First-principles data

With optPBE-vdW, we obtain for HfSe$_{2}$Te$_{4}$TiZr (space group Cm, monoclinic) (remark: doubtful: it includes the strain energy of another functional's geometry) an energy of mixing from HfZrTiTe6 and HfZrTiSe6 in the Cm structure of -2.157 meV/atom.